Task: estimate the transition-state theory on r2SCAN+rVV10 result for tricarbonyl(trimethylenemethane)ruthenium adsorbed on a full inhibitor layer of ethanol (bound by EtOH + OH* → C2H5O* + H2O; 4.1 per nm²), less one molecule per cell, on amorphous TiO2 surface with an OH density of 4.1 nm⁻² (1.46 nm² of surface per supercell) (remark: not checked against measurements; one patch of a glass that a learned potential made; with estimated vibrations).
Answer: Arrhenius activation energy for molecular desorption (250 °C) 0.52 eV, log10 A (s⁻¹), molecular desorption, 250 °C 17.6, log10 of the rate coefficient for molecular desorption in s⁻¹ at 150 °C 11.4 and log10 of the rate coefficient for molecular desorption in s⁻¹ at 250 °C 12.6

Q: What does transition-state theory on r2SCAN+rVV10 give for GaCl3 adsorbed on a full inhibitor layer of aniline (bound by aniline → C6H6N* + ½ H2; 2.6 per nm²), less one molecule per cell, on bare Mo(110) (1.54 nm² cell) (remark: not checked against measurements; with estimated vibrations)?
A: The Arrhenius activation energy for molecular desorption (250 °C) is 1.67 eV, the log10 A (s⁻¹), molecular desorption, 250 °C is 17.2, the log10 of the rate coefficient for molecular desorption in s⁻¹ at 150 °C is -2.7, the log10 of the rate coefficient for molecular desorption in s⁻¹ at 250 °C is 1.1 and the log10 of the rate coefficient for molecular desorption in s⁻¹ at 350 °C is 3.7.

Q: What does transition-state theory on ωB97M-V//r2SCAN+rVV10 give for Mo(C6H6)2 adsorbed on amorphous HfO2 surface with an OH density of 6.7 nm⁻² (1.19 nm² of surface per supercell) (remark: not checked against measurements; a structure isn't fully relaxed; one patch of a glass that a learned potential made)?
A: The Arrhenius activation energy for molecular desorption (250 °C) is 1.16 eV, the log10 of the rate coefficient for molecular desorption in s⁻¹ at 150 °C is 2.6, the log10 of the rate coefficient for molecular desorption in s⁻¹ at 250 °C is 5.3, the log10 of the rate coefficient for molecular desorption in s⁻¹ at 350 °C is 7.0 and the log10 of the rate coefficient for molecular desorption in s⁻¹ at 450 °C is 8.3.

Task: estimate the transition-state theory on r2SCAN+rVV10 result for tricarbonyl(2,3-dimethylbutadiene)ruthenium adsorbed on native oxide of Co metal (wurtzite CoO(0001) model, 5.7 bridging OH groups per nm²) (1.40 nm² of surface per supercell) (remark: not checked against measurements).
Answer: Arrhenius activation energy for molecular desorption (250 °C) 0.68 eV, log10 A (s⁻¹), molecular desorption, 250 °C 17.8, log10 of the rate coefficient for molecular desorption in s⁻¹ at 150 °C 9.7, log10 of the rate coefficient for molecular desorption in s⁻¹ at 250 °C 11.3, log10 of the rate coefficient for molecular desorption in s⁻¹ at 350 °C 12.3 and log10 of the rate coefficient for molecular desorption in s⁻¹ at 450 °C 13.0

Q: What does transition-state theory on rev-vdW-DF2//r2SCAN+rVV10 give for HfCl4 adsorbed on a full inhibitor layer of butanethiol (bound by BuSH + OH* → C4H9S* + H2O; 3.0 per nm²), less one molecule per cell, on hydroxylated monoclinic ZrO2(-111) with 4.5 bridging OH nm⁻² (1.33 nm² of surface per supercell) (remark: not checked against measurements; with estimated vibrations)?
A: The Arrhenius activation energy for molecular desorption (250 °C) is 2.25 eV, the log10 of the rate coefficient for molecular desorption in s⁻¹ at 150 °C is -9.5, the log10 of the rate coefficient for molecular desorption in s⁻¹ at 250 °C is -4.3 and the log10 of the rate coefficient for molecular desorption in s⁻¹ at 350 °C is -0.9.

Task: estimate the transition-state theory on r2SCAN+rVV10 result for RuO4 adsorbed on a full inhibitor layer of CF3COOH (bound by CF3COOH + OH* → C2O2F3* + H2O; 3.4 per nm²) on amorphous SiO2 surface with an OH density of 4.1 nm⁻² (1.45 nm² of surface per supercell) (remark: not checked against measurements; one patch of a glass that a learned potential made; the slab has a lower form; with estimated vibrations).
Answer: Arrhenius activation energy for molecular desorption (250 °C) 0.35 eV, log10 A (s⁻¹), molecular desorption, 250 °C 15.4, log10 of the rate coefficient for molecular desorption in s⁻¹ at 150 °C 11.2, log10 of the rate coefficient for molecular desorption in s⁻¹ at 250 °C 12.0 and log10 of the rate coefficient for molecular desorption in s⁻¹ at 350 °C 12.5

Q: What does transition-state theory on optB88-vdW//r2SCAN+rVV10 give for methoxo(methyl)bis(methylcyclopentadienyl)hafnium adsorbed on a full inhibitor layer of acetylacetone (enol) (bound by Hacac + NH2* → C5H7O2* + NH3; 3.4 per nm²), less one molecule per cell, on NH2/NH-terminated amorphous Si3N4 (4.3 NH2/nm², 4.3 NH/nm²) (1.16 nm² of surface per supercell) (remark: not checked against measurements; one patch of a glass that a learned potential made; the slab has a lower form; with estimated vibrations)?
A: The Arrhenius activation energy for molecular desorption (250 °C) is 1.09 eV, the log10 of the rate coefficient for molecular desorption in s⁻¹ at 150 °C is 5.7, the log10 of the rate coefficient for molecular desorption in s⁻¹ at 250 °C is 8.2 and the log10 of the rate coefficient for molecular desorption in s⁻¹ at 350 °C is 9.9.

Q: What does transition-state theory on r2SCAN+rVV10 give for RuO4 adsorbed on a full inhibitor layer of acetylacetone (enol) (bound by Hacac → C5H7O2* + ½ H2; 3.4 per nm²) on bare TiN(100) (1.78 nm² cell) (remark: not checked against measurements; each molecule is taken to wait as the bound ion; it binds more strongly between the inhibitors; its electronic state is in doubt; the adsorbed precursor is ionized, so this holds only at about one per cell; with estimated vibrations)?
A: The Arrhenius activation energy for molecular desorption (250 °C) is 1.53 eV, the log10 A (s⁻¹), molecular desorption, 250 °C is 15.4, the log10 of the rate coefficient for molecular desorption in s⁻¹ at 150 °C is -2.8, the log10 of the rate coefficient for molecular desorption in s⁻¹ at 250 °C is 0.7 and the log10 of the rate coefficient for molecular desorption in s⁻¹ at 350 °C is 3.0.

Q: What does transition-state theory on rev-vdW-DF2//r2SCAN+rVV10 give for MoCl5 adsorbed on a full inhibitor layer of butanethiol (bound by BuSH + OH* → C4H9S* + H2O; 4.1 per nm²), less one molecule per cell, on amorphous WO3 with 4.1 OH per nm² (a model of tungsten's native oxide) (1.46 nm² cell) (remark: not checked against measurements; one patch of a glass that a learned potential made; with estimated vibrations)?
A: The Arrhenius activation energy for molecular desorption (400 °C) is 1.11 eV, the log10 of the rate coefficient for molecular desorption in s⁻¹ at 250 °C is 6.5, the log10 of the rate coefficient for molecular desorption in s⁻¹ at 400 °C is 9.0 and the log10 of the rate coefficient for molecular desorption in s⁻¹ at 550 °C is 10.5.

Task: estimate the transition-state theory on rev-vdW-DF2//r2SCAN+rVV10 result for SiHCl3 adsorbed on amorphous Al2O3 surface with an OH density of 7.2 nm⁻² (1.11 nm² of surface per supercell) (remark: not checked against measurements; includes a surface proton's move; one patch of a glass that a learned potential made; the slab has a lower form).
Answer: Arrhenius activation energy for molecular desorption (250 °C) 0.71 eV, log10 of the rate coefficient for molecular desorption in s⁻¹ at 150 °C 9.1, log10 of the rate coefficient for molecular desorption in s⁻¹ at 250 °C 10.7, log10 of the rate coefficient for molecular desorption in s⁻¹ at 350 °C 11.8 and log10 of the rate coefficient for molecular desorption in s⁻¹ at 450 °C 12.6

Q: What does transition-state theory on optB88-vdW//r2SCAN+rVV10 give for (cyclopentadienyl)trimethoxohafnium adsorbed on Cu native-oxide surrogate, Cu2O(100) with 5.6 bridging OH per square nanometer (1.43 nm² of surface per supercell) (remark: not checked against measurements)?
A: The Arrhenius activation energy for molecular desorption (250 °C) is 1.13 eV, the log10 of the rate coefficient for molecular desorption in s⁻¹ at 150 °C is 8.1, the log10 of the rate coefficient for molecular desorption in s⁻¹ at 250 °C is 10.7 and the log10 of the rate coefficient for molecular desorption in s⁻¹ at 350 °C is 12.4.

Q: What does transition-state theory on optB88-vdW//r2SCAN+rVV10 give for tetrakis(dimethylamido)hafnium adsorbed on a full inhibitor layer of aniline (bound by aniline → C6H6N* + ½ H2; 2.0 per nm²) on W (110), bare (1.48 nm² of surface per supercell) (remark: not checked against measurements; its electronic state is in doubt; with estimated vibrations)?
A: The Arrhenius activation energy for molecular desorption (250 °C) is 1.01 eV, the log10 of the rate coefficient for molecular desorption in s⁻¹ at 150 °C is 7.1, the log10 of the rate coefficient for molecular desorption in s⁻¹ at 250 °C is 9.4 and the log10 of the rate coefficient for molecular desorption in s⁻¹ at 350 °C is 10.9.

Q: What does transition-state theory on optB88-vdW//r2SCAN+rVV10 give for HfCl4 adsorbed on a full inhibitor layer of bis(dimethylamino)dimethylsilane (bound by SiMe2(NMe2)2 → SiC6H17N2* + ½ H2; 1.9 per nm²), less one molecule per cell, on Ru (0001), bare (1.57 nm² of surface per supercell) (remark: not checked against measurements; with estimated vibrations)?
A: The Arrhenius activation energy for molecular desorption (250 °C) is 2.65 eV, the log10 of the rate coefficient for molecular desorption in s⁻¹ at 150 °C is -14.0, the log10 of the rate coefficient for molecular desorption in s⁻¹ at 250 °C is -7.9 and the log10 of the rate coefficient for molecular desorption in s⁻¹ at 350 °C is -3.8.

Task: estimate the transition-state theory on optB88-vdW//r2SCAN+rVV10 result for HfCl4 adsorbed on a full inhibitor layer of acetic acid (bound by AcOH → C2H3O2* + H*; 3.2 per nm²), less one molecule per cell, on bare C54-TiSi2(001) (1.57 nm² cell) (remark: not checked against measurements; the slab has a lower form; with estimated vibrations).
Answer: Arrhenius activation energy for molecular desorption (250 °C) 2.20 eV, log10 of the rate coefficient for molecular desorption in s⁻¹ at 150 °C -8.6, log10 of the rate coefficient for molecular desorption in s⁻¹ at 250 °C -3.6 and log10 of the rate coefficient for molecular desorption in s⁻¹ at 350 °C -0.2

Q: What does transition-state theory on rev-vdW-DF2//r2SCAN+rVV10 give for HfCl4 adsorbed on bare WC(0001), ending in W (0.88 nm² cell) (remark: not checked against measurements; a lower, reacted state exists; the adsorbed molecule has a nearly broken bond)?
A: The Arrhenius activation energy for molecular desorption (250 °C) is 2.29 eV, the log10 of the rate coefficient for molecular desorption in s⁻¹ at 150 °C is -9.9, the log10 of the rate coefficient for molecular desorption in s⁻¹ at 250 °C is -4.7, the log10 of the rate coefficient for molecular desorption in s⁻¹ at 350 °C is -1.2 and the log10 of the rate coefficient for molecular desorption in s⁻¹ at 450 °C is 1.4.